| crystal | case | method | remark | energy change on ligand uptake [eV] |
|---|---|---|---|---|
| non-crystalline ZrF$_{4}$ | reaction Zr* + F* + HNMe2(g) → Zr(NMe2)* + HF(g) at a top Zr atom (originally bonded to 6 F), A = 1.39 nm² per surface cell | HSE06-D3(BJ)//r2SCAN+rVV10 | not checked against measurements; one site of one small amorphous model | 0.66 |
| β-PbF2(111) | reaction Pb* + F* + C2H6(g) → Pb(C2H5)* + HF(g) at a top Pb atom (originally bonded to 7 F), 1.35 nm² cell | r2SCAN+rVV10 | not checked against measurements; may include a rearrangement of the surface | 2.24 |
| MgF2(110) | reaction MgI* + F* + SiI4(g) → MgI2* + SiFI3(g) at a top Mg atom (originally bonded to 5 F), 1.58 nm² cell | ωB97M-V//r2SCAN+rVV10 | not checked against measurements; a state may be metastable | 0.61 |
| α-PdCl$_{2}$(110) surface | reaction Pd* + en(g) → Pd(en)* (en = ethylenediamine) at a top Pd atom (originally bonded to 4 Cl), A = 1.55 nm² per surface cell | HSE06-D3(BJ)//r2SCAN+rVV10 | not checked against measurements | -1.39 |